Calculated properties

Q: What does DFT-r2SCAN give for BaNi2Ge [R-3m]?
A: The L* value is 74, the a* (CIELAB colour) is 1, the CIELAB b* (+ yellow, − blue) is 2 and the chroma C* is 3.

Task: estimate the DFT-r2SCAN result for Ba5Pd2Au [I4/mcm].
Answer: V$_{zz}$(Pd) -7.20 ×10²¹ V/m², η of the EFG at Pd 0.32, unsigned quadrupole coupling constant (QCC) of Pd 115 MHz and highest NQR transition frequency for Pd 33.8 MHz

Q: What does DFT-r2SCAN give for Ca$_2$Ag$_2$Au [C2/m]?
A: The DOS at E$_F$ is 0.40 per eV per atom.

Task: estimate the DFT-r2SCAN result for Hf2ZrAu6 [C2/m].
Answer: formation enthalpy -0.56 eV per atom